Task: estimate the r2SCAN result for Ni_Pd (site 2 of 3) in rhombohedral Zr₃Pd₄ (space group R3̄, rhombohedral) (substitution level 1/16).
Answer: a-axis lattice constant 12.56 angstrom, cell length c 5.512 angstrom, average bond length at the dopant site (8 nearest neighbors) 2.826 angstrom and lattice volume change on a per-atom basis -0.632 %

Task: estimate the N12-SX result for monoclinic W₂S₂SeTe (space group Cm, monoclinic).
Answer: calculated band gap 1.37 eV

Task: estimate the PBEsol result for Mnᵢ× in tetragonal K₃MnH₅ (space group I4/mcm, tetragonal) (supercell size: 36 atoms, reference: pure elements) (remark: not the ground state).
Answer: formation energy 1.72 eV

Task: estimate the LDA result for orthorhombic VSnS₄ (space group Pmn2₁, orthorhombic).
Answer: net magnetization 0.12 μB per atom

Q: What does LDA give for Al substituting for Si in BaIr4Si4 (space group I4/m) (1 in 12)?
A: The mean density of states in a window of roughly ±0.4 eV centred on E_F is 0.286 states/eV per atom.

Task: estimate the PBEsol result for Au_Ge in a sheet of GeGaSbSe (substitution level 1/9) (remark: doubtful).
Answer: net μ_spin per cell 0.500 μB and maximum site-projected spin moment 0.053 μB

Q: What does r2SCAN give for a neutral O vacancy (next to 1 Bi and 2 Cu) in Cu2Bi5O12 (space group C2/m) (38-atom cell)?
A: The mean density of states in a window of roughly ±0.4 eV centred on E_F is 0.156 states/eV per atom, the spin polarization P close to the Fermi level is -21.60 %, the net μ_spin per cell is 4 μB and the maximum site-projected spin moment is 0.979 μB.

Q: What does HSE06 give for the (0 1 0) monoclinic LaScNiS₃ surface (space group P2₁/m, monoclinic) (film 3.7 angstroms in thickness)?
A: The calculated minimum direct energy gap is 1.732 eV.

Q: What does MS1 give for a nanosheet of monoclinic GeBiSbTe₄ (space group Pm, monoclinic) (2 layers thick) (remark: doubtful)?
A: The electron work function is 5.21 eV.

Q: What does LAK give for V_Ca× (site 1 of 2) in rhombohedral KCa₂O₆I (space group R3, rhombohedral) (supercell size: 40 atoms, reference: pure elements) (remark: doubtful: it includes the strain energy of another functional's geometry)?
A: The formation energy is 9.81 eV.

Q: What does r2SCAN give for monoclinic TaNbMo₂As₈ (space group Pm, monoclinic)?
A: The D_calc is 8.393 g/cm³, the mean nearest-neighbour (NN) spacing is 2.579 angstrom, the a-axis lattice constant is 7.773 angstrom, the length of lattice vector b is 3.377 angstrom, the cell length c is 8.653 angstrom and the lattice parameter β (conventional cell) is 111.9 deg.

Q: What does OFR2 give for P_O (site 2 of 4) in orthorhombic BiIO₄ (space group Pca2₁, orthorhombic) (substitution level 1/16)?
A: The net μ_spin per cell is 1 μB and the maximum site-projected spin moment is 0.311 μB.

Q: What does r²SCAN+SOC give for the (112̄0) trigonal HgZn₂S₂Se surface (space group P3m1, trigonal) (film 4.0 angstroms in thickness) (remark: doubtful: it includes the strain energy of another functional's geometry)?
A: The specific surface energy is 0.29 J m-2.

Q: What does PET-OMat-S (machine-learned potential) give for rhombohedral Pt₂PdNi₄ (space group R3m, rhombohedral)?
A: The K_0 is 204 GPa.

Task: estimate the AM05 result for P_O in monoclinic Sn₂OF₅ (space group C2/m, monoclinic) (substitution level 1/4) (remark: doubtful: it includes the strain energy of another functional's geometry).
Answer: energy of substitution 4.53 eV

Q: What does rVV10 give for HfSe5 (space group Cmcm)?
A: The formation energy is -0.61 eV/atom.

Q: What does rev-vdW-DF2 give for the (101) surface of Ir5ZnAl4 (space group P4/mmm) (11.7 Å film) (remark: doubtful: it includes the strain energy of another functional's geometry)?
A: The specific surface energy is 3.01 J m-2.

Task: estimate the SevenNet-l3i5 (machine-learned potential) result for Li_Fe in hexagonal NaFeH₃ (space group P6₃/mmc, hexagonal) (substitution level 1/6).
Answer: energy of substitution -0.74 eV

Q: What does LDA give for the (0 0 1) tetragonal CaRu₄Sn₆ surface (space group I4̄2m, tetragonal) (film 9.8 angstroms in thickness)?
A: The mean density of states in a window of roughly ±0.2 eV centred on E_F is 0.781 states/eV per atom.

Task: estimate the PET-MAD-S 1.6 (machine-learned potential) result for V_N× in tetragonal Zr₅BN₄ (space group I4/m, tetragonal) (supercell size: 30 atoms, reference: pure elements).
Answer: formation energy 3.50 eV

Task: estimate the PBEsol result for V_Ga× (4-fold site) in tetragonal La₂Ag₄InGa₃ (space group P4̄m2, tetragonal) (supercell size: 30 atoms).
Answer: mean density of states in a window of roughly ±0.4 eV centred on E_F 0.644 states/eV per atom

Q: What does LDA give for Hg_Cu in trigonal Sr₃Cu₂Zn₂As₄ (space group P3̄m1, trigonal) (substitution level 1/6)?
A: The mean density of states in a window of roughly ±0.4 eV centred on E_F is 0.155 states/eV per atom.

Task: estimate the PBEsol result for In2TiF6 (space group C2/m).
Answer: hole conductivity effective mass (directional harmonic mean) 0.686 mₑ, Voigt–Reuss–Hill shear modulus 6.99 GPa, VRH Young's modulus 18.26 GPa, Poisson's ratio from the Hill-averaged bulk and shear moduli 0.306 and polycrystalline P-wave velocity 2.453 km/s

Task: estimate the r²SCAN+D3(BJ) result for a sheet of Hf2TaSn2Se10 (space group C2/m) (2 layers) (remark: doubtful: the cells may differ in a second way, such as a distortion that only some of them made, so their differences needn't come from the stated change).
Answer: mean density of states in a window of roughly ±0.2 eV centred on E_F 0.114 states/eV per atom